Computed values

According to r2SCAN+rVV10, LaPS4 in I41/acd (temp. 300 K) has a frequency below which phonons contribute 50% of κ_L of 29 cm^-1 and a frequency below which phonons contribute 90% of κ_L of 63 cm^-1.
At the r²SCAN level, La2CuZnAs2O2 in P-4m2 (temp. 300 K) shows a frequency below which phonons contribute 50% of κ_L of 60 cm^-1 and a frequency below which phonons contribute 90% of κ_L of 361 cm^-1.
At the r2SCAN+U level, MgTi2VO6 in R3 (temp. 600 K) shows a frequency below which phonons contribute 50% of κ_L of 107 cm^-1 and a frequency below which phonons contribute 90% of κ_L of 242 cm^-1.
According to r²SCAN, Sr3ZnPtO6 in R-3c (temp. 300 K) has a frequency below which phonons contribute 50% of κ_L of 59 cm^-1 and a frequency below which phonons contribute 90% of κ_L of 233 cm^-1.